crystal & symmetry & theory & remark & harmonic mean of the directional hole effective masses [m0] \\
\hline
Pb7SSe4Te2 & R-3m & DFT-PBEsol & doubtful & 0.106 \\